Simulation summary

- (120) twin boundary in C54-phase TiSi2, axes ordered a < b < c: PBEsol (remark: not checked against measurements; a lower structure may exist) work of separation 3.20 J/m²
- bimolecular surface step from Al(N(CH3)2)3* + TaF5* to Al(N(CH3)2)3F* + TaF4* on Al3Ta(110) terminated by Al atoms: rev-vdW-DF2 (remark: the barrier may be too low, as DFT didn't follow the whole path) length of the breaking Ta-F bond in the transition state 3.40 Å, Al···F distance in the TS geometry (bond making) 2.27 Å, TS imaginary mode frequency with a frozen slab (absolute value) 39 cm-1, net Bader charge of the adsorbate at the transition state -2.81 e, change in forward activation energy on including zero-point energy -0.01 eV
- the aqueous cleavage of the Si-O bond of Si(OH)F2-OSiH3 (a cluster model of SiO2) by HO2⁻ (keeping its O-O bond), 3 further explicit waters, etchant at 1 mol/L, associative path: ωB97M-V/SMD//B3LYP-D4 (remark: this method missed its lab check; the change with temperature is unreliable) overall free-energy barrier ΔG‡ (80 °C, largest climb from the reactants or any earlier minimum, even an off-pathway one) 86.8 kJ/mol, base-10 logarithm of the per-bond Eyring rate in s⁻¹ at 80 °C and an etchant concentration of 1 mol L⁻¹ 0.0
- the reaction RuCp2* + H* → Ru(Cp)* + CpH* on Ru(0001): RPBE//rev-vdW-DF2 (remark: this method puts whole depositions too far uphill) energy of reaction with all species adsorbed separately -1.24 eV
- the aqueous cleavage of the Si-Si bond of Si(OH)3-SiH3 (a cluster model of silicon) by F⁻ with NH4⁺, 3 further explicit waters, etchant at 1 mol/L, its parts already together, associative path: ωB97M-V/SMD//B3LYP-D4 (remark: this method missed its lab check) ΔG_RC relative to isolated reactants (T = 25 °C) 14.3 kJ/mol, Gibbs free energy of the first transition state (Si-F bond formation) relative to the separated reactants at 25 °C 42.0 kJ/mol, G(first intermediate, adduct) − G(separated reactants) at 25 °C 26.2 kJ/mol, free energy of the second transition state (Si–Si bond breaking) with respect to the isolated reactants at 25 °C 51.7 kJ/mol, G_rel of intermediate 2 after bond scission and attachment of a new group to the center (25 °C, reference: separated reactants) 26.2 kJ/mol, free energy of the H-transfer transition state TS3 relative to the isolated reactants at 25 °C 27.3 kJ/mol
- gaseous Zr(NH2), name: amidozirconium: PBE0-D3(BJ)//ωB97X-D3(BJ) (remark: not checked against measurements; a ground state's spin is unsure; not a one-electron transition, so may not be a spectrum's first strong band) EA_v 0.51 eV
- diamond cubic Si (Fd-3m), S_Si-C_Si, charge +1, spin 1/2, about C3v symmetry, nucleus: Si with 4 Si at 2.35 to 2.36 Å, 5.53 Å from the atom with the most spin, mean of 3 alike: PBEsol on HSE06 geometries (remark: sensitive to the k-mesh) net spin within the atom's Voronoi cell 0.010 electrons
- SiO2(101) (α-cristobalite, single SiOH: 4.9 nm⁻²), O atom (in a molecule with no bond to the surface; bonded to C and Si; accepting an H bond from O) of intact adsorbed SiMe3(OMe), 0.61 nm⁻² coverage: PBEsol ΔSCF on r2SCAN+rVV10 geometries (remark: its lab check passed, but had no case like this) O 1s XPS peak position on a binding-energy scale zeroed at the adsorbate-free surface's vacuum level and calibrated with one measured line 538.10 eV, O 1s binding energy shift relative to the substrate peak 0.15 eV
- gaseous Nb(NtBu)Cl3⁺, doublet, cation of: (tert-butylimido)trichloroniobium: ωB97X-D3(BJ) Hirshfeld atomic charge of Nb 0.84 e, net Hirshfeld charge on the t-butylimido ligand 0.29 e, minimum Hirshfeld atomic charge q(Cl) -0.05 e, most positive Hirshfeld charge on a single Cl atom -0.02 e, Hirshfeld atomic spin population of niobium 0.09, tert-butylimido Hirshfeld spin population 0.81
- gaseous Mo(NCMe)2, name: bis(acetonitrile)molybdenum: ωB97M-V//ωB97X-D3(BJ) Mo 5s contribution to the orbital from which the electron is removed in vertical ionisation 67 %, Mo 4d contribution to the orbital from which the electron is removed in vertical ionisation 30 %, root-mean-square radius of the orbital emptied on vertical ionisation 2.2 Å
- Al(N(CH3)2)(Me-amd)(ads) → Al(N(CH3)2)(ads) + Me-amd(ads) on IrAl(110) (Al/Ir termination), Me-amd: N,N'-dimethylacetamidinate: RPBE//rev-vdW-DF2 (remark: DFT didn't follow the whole path) barrier height from the adsorbed reactant to the transition state 1.09 eV
- cubic Y2O3 (Ia-3), Cd_Y, at the 8a Wyckoff position with 6 O nearest neighbours, average distance 2.28 Å: DD-RSH-CAM (remark: this charge state isn't settled) Cd–O nearest-neighbour bond length for charge +1 2.21 Å, off-center distance of the Cd dopant, charge state +1 0.35 Å, Cd–O nearest-neighbour bond length for charge -1 2.36 Å, off-center distance of the Cd dopant, charge state -1 0.01 Å, Cd–O nearest-neighbour bond length for charge -3 2.64 Å, off-center distance of the Cd dopant, charge state -3 0.76 Å
- amorphous In-Ga-Zn oxide (In:Ga:Zn = 5:1:6), O atom (bonded to 2 In and 1 Zn; 2.67 Å from the defect) at interstitial H (charge -1; as H on metal; nearest metals In at 1.8 Å, Zn at 2.2 Å, Zn at 2.5 Å, Zn at 3.2 Å and In at 3.3 Å): LAK on r2SCAN geometries (remark: such values missed their lab check; a learned potential made the glass; usually not the lowest form at this charge) NQCC C_Q for ¹⁷O 4.08 MHz
- gaseous SnF4(C2H4)⁺, doublet, in loosely held pieces, cation of: (ethylene)tetrafluorotin: ωB97X-D3(BJ) zero point energy (ZPE) 1.630 eV
- reaction SiN(C(CH3)(NCH3))(CH3)* → Me-amd* + Si* on Si-terminated MnP-type RhSi(011) (axes b < a < c), Me-amd: N,N'-dimethylacetamidinate: harmonic transition-state theory on RPBE//rev-vdW-DF2 log10(k_f/s⁻¹) at 200 °C 1.5, log10(k_f/s⁻¹) at 300 °C 3.4, log10(k_f/s⁻¹) at 400 °C 4.7, 300 °C reverse rate constant per site at unit coverages, log10(k/s⁻¹) 5.1
- bare Ru(0001) versus amorphous SiO2 with 4.1 OH per nm², initial uptake of tricarbonyl(2,3-dimethylbutadiene)ruthenium after the inhibitor (dimethylamino)trimethylsilane (100 Pa; a layer with a one-molecule gap in each cell wherever it stays), precursor at 10 Pa: transition-state theory on optB88-vdW//r2SCAN+rVV10 (no better than guessing on published processes) (remark: r2SCAN+rVV10 missed its lab check on sticking probabilities; first steps on ideal surfaces, not a film's selectivity; one patch of a glass that a learned potential made; the limits are for a further step that takes 1 s or no time; the slab has a lower form; this approach missed its lab check on selectivity; uptake on Ru(0001) may be too high; uptake on SiO2 is rough) lower limit of the common logarithm of the Ru(0001)-to-SiO2 uptake-rate ratio at 250 °C 20.6, maximum log10 ratio of uptake rates, Ru(0001) over SiO2, at 250 °C (upper bound) 22.0
- ferroelectric orthorhombic HfO2, Ti_Hf-C_O, lowest-energy structure taken separately for each charge: HSE06 (remark: the pair may not be bound; the supercell may bias an open shell's anisotropy; not checked against measurements) formation energy shift per percent of tensile biaxial (001) strain, q = -3, at E_F = E_V -179 meV/%, dE_f/dε (uniaxial stress ∥ [100], tensile ε > 0, q = -3, E_F = E_VBM) -5 meV/%
- gas-phase reaction ZrCl3(NHtBu) → ZrCl3(NH2) + Me2C=CH2: r2SCAN-D4//PBE0-D3(BJ) (remark: not checked against measurements) ΔH‡ (298 K), one step 236.8 kJ/mol
- P–Cd pair (neutral atoms, isolated), lowest-lying state found, measured from the free-atom dissociation limit: scalar-relativistic PBE0 (remark: not checked against measurements) interatomic potential at 2 Å 1.142 eV, interatomic potential at 2.2 Å 0.277 eV, interatomic potential at 2.4 Å -0.223 eV, interatomic potential at 2.6 Å -0.351 eV
- a Ga vacancy near the interface of amorphous SiO2 on amorphous InGaZnO4 (model 2), 2.4 Å into the amorphous InGaZnO4 from interface 1: TASK (remark: one site in one model; a metastable level in HSE06; the glass itself may hold the carrier; the defect moves or rebonds away from this site; includes a wider rearrangement of the stack; the same calculation in HSE06 missed its lab check) (+1/0) charge transition level above the VBM of amorphous InGaZnO4 1.57 eV, (0/-1) charge transition level above the VBM of amorphous InGaZnO4 0.87 eV, (-2/-3) charge transition level above the VBM of amorphous InGaZnO4 0.92 eV
- gas-phase reaction Ni(allyl)2 → Ni(allyl) + allyl: ωB97M(2)//PBE0-D3(BJ) (remark: not checked against measurements; far from the other functionals) bond dissociation energy at 298 K (as an enthalpy) 418.1 kJ/mol
- β-Si3N4(0001) with 6.0 NH2 and 6.0 NH per nm², band of the N-H stretch of weakly hydrogen-bonded NH bonded to two Si (2 modes per cell) at the reacting site before the step N-H* + SiH2I2 → N-SiH2I* + HI, 1.5 nm² cell: PBEsol average length of the stretching bonds 1.040 Å
- [Ru(HO2)(OH)(H2O)4]2+ cation in aqueous media, octahedral, triplet, ligand bound by 1 O, protonated at O; ligand, in any protonation state: peroxide: ωB97M-V/SMD//B3LYP-D4 with 12 explicit outer waters total intrinsic atomic orbital (IAO) charge on the outer waters 0.79 e
- the gas-phase dissociation V(NMe2)2⁻ → V(NMe2)⁻ + NMe2: ωB97M-V//ωB97X-D3(BJ) (remark: not checked against measurements; a ground state's spin is unsure) 0 K dissociation energy 2.82 eV